Q: What does rVV10 give for MoReTe4 (P-6m2)?
A: The magnetization M is 0.08 Bohr magnetons per atom.

Task: estimate the r2SCAN result for IrPt₃Si₄ (Pm, monoclinic) (+2.4% biaxial strain in the (010) plane).
Answer: DOS within ~0.2 eV of E_F 0.228 states/eV per atom, strain energy E_s 15.04 meV atom⁻¹ and mean biaxial stress (tension positive) 6.342 GPa